With BEEF-vdW, we obtain for Nb2CuZn3(10-10) surface [P63/mmc] (13.0 Å thick film) an average DOS within approximately ±0.2 eV of the Fermi level of 0.700 states/eV per atom.

Calculations on Co2ZrGe2(100) surface [I4/mmm] (7.5 Å thick film) with r2SCAN+rVV10 yield an average DOS within approximately ±0.2 eV of the Fermi level of 0.995 states/eV per atom.

With LDA, we obtain for MnFe2(001) surface [Fmmm] (17.9 Å thick film) an average DOS within approximately ±0.2 eV of the Fermi level of 1.271 states/eV per atom, a spin polarization P close to the Fermi level of 34.17 % and a largest atomic spin magnetic moment of 2.202 μ_B.

Calculations on Sr2Pt2Al3(001) surface [C2/m] (12.9 Å thick film) with LDA (remark: doubtful) yield an average DOS within approximately ±0.2 eV of the Fermi level of 0.403 states/eV per atom.

With r2SCAN+SOC, we obtain for TaMo(100) surface [C2/m] (11.9 Å thick film) (remark: doubtful) an average DOS within approximately ±0.2 eV of the Fermi level of 0.705 states/eV per atom.

With PBEsol, we obtain for RuRhZnSn [F-43m] an average DOS within approximately ±0.2 eV of the Fermi level of 0.301 states/eV per atom, an average electron speed at the Fermi level of 7.498 10⁵ m/s, a G_VRH of 91.94 GPa, a polycrystalline Young's modulus (Hill) of 239.6 GPa, an elastic stiffness constant C11 of 301.9 GPa and an elastic stiffness constant C12 of 153.4 GPa.

With HSE06, we obtain for a (100) thin film of CaFeC (film thickness ~12 Å, plane indexed on the ordered lattice, Y replacing the outermost Ca atoms) an average DOS within approximately ±0.2 eV of the Fermi level of 0.341 states/eV per atom.

With MS-PBEl, we obtain for Si2Te3 [P-31m] an average DOS within approximately ±0.2 eV of the Fermi level of 0.352 states/eV per atom.